La4AgTe3(111) slab (space group #13) / r²SCAN+rVV10 / WF 2.88 eV
Mn6AlSi (space group P4/mmm), (112) surface / r2SCAN / WF 4.59 eV
Ca3RhC4(310) slab (space group #12) / r2SCAN / WF 2.43 eV
A15 Nb3Si(310) slab / r2SCAN / WF 3.95 eV
Zr3Zn2O(310) slab (space group #213) / r2SCAN / WF 3.68 eV
Mg3OsO6(3-2-12) slab (space group #148) / r2SCAN / WF 5.42 eV
Mo2MnB2 (space group P4/mbm), (210) surface / r2SCAN / WF 4.56 eV
ScHfRh2 (space group Fm-3m), (211) surface / r2SCAN / WF 3.55 eV
Li3Nb6O11(0001) slab (space group #164) / r2SCAN / WF 3.28 eV
Ti2CuGe4(171) slab (space group #63) / r2SCAN / WF 4.57 eV
Ta3Nb7 (space group C2/m), (110) surface / r2SCAN / WF 4.03 eV
LiMg6 (space group P63/m), (0001) surface / r2SCAN / WF 3.87 eV